At the Stillinger-Weber (force field) level, Zn4HgSeTe4 (Cm) shows a volume of 28.1 Å³ per atom. At the PBEsol level, Se replacing Br (Se(Br)) in a sheet of CaOBr (substitution level 1/8) shows a substitution energy of 2.92 eV. According to PET-OMat-S (machine-learned potential), the (110) surface of PuIn (P4/mmm) (8.8 Å film) has a surface energy of 0.87 J/m². According to LDA, a neutral Au vacancy defect (v(Au)) (11-fold site) in Au7Ag2In2 (#12) (33-atom simulation cell, with respect to the elemental phases) (remark: doubtful: it includes the strain energy of another functional's geometry) has a defect formation energy of 1.40 eV.